pristine am-InGaZnO₄ surface, surface Ga atom (bonded to 3 O, and to C of the adsorbate; 1.0 Å below the adsorbate-free surface's top heavy atom) beside reacted AlEt3 (split into C4H10Al (on O) and C2H5 (on Ga)), adsorbed at a surface density of 0.86 × 10¹⁴ per cm²; PBEsol ΔSCF on r²SCAN+rVV10 geometries (remark: its lab check passed, but had no case like this; one small patch, and a learned potential made the glass; other products may be lower); core-level Ga 2p3/2 binding-energy shift (relative to the substrate's own line) 0.17 eV